Crystal	Symmetry	Case	experiment	Method	Remark	Result
cubic BaPt4Ga	F-43m	-	-	HSE12s+SOC	-	V/N 19.0 Å^3/atom
tetragonal SrSiP	P4/nmm	-	-	vdW-DF-cx	-	density of states within about 0.2 eV of the Fermi energy 0.294 states/eV per atom
Mg4Nb2PdAu5	I4/mmm	-	-	GGA-PBEsol	-	V/N 16.8 Å^3/atom
hexagonal HfCuZn4	P6/mmm	-	-	MACE-MPA-0 (machine-learned potential)	-	V/N 15.2 Å^3/atom
L10 FePt	P4/mmm	uniaxially strained by +3% along [100]	-	HSE12s	without LO-TO splitting	highest optical phonon frequency at Γ 212 cm-1
LiAgF2	P63/mmc	-	-	GGA-PBEsol	-	static k value 13.4
tetragonal Mg2YFe2	I4/mmm	-	-	MACE-MPA-0 (machine-learned potential)	-	heat of formation 0.18 eV atom⁻¹
tetragonal BeH2	I-42d	-	BeH2 (phase not stated): refractive index 1.648 (at 589 nm)	G0W0+BSE	-	exciton binding energy (lowest direct state) 0.876 eV; energy of the lowest optically active exciton 8.018 eV; refractive index at 589 nm including excitonic effects 1.792